{"compound": "PaIO6", "space_group": "R-3", "method": "r2SCAN meta-GGA", "crystallographic density Dx [g/cc]": 6.21, "energy above the lowest-energy combination of other phases [meV/atom]": 2, "cohesive energy per atom [eV atom⁻¹]": 4.87}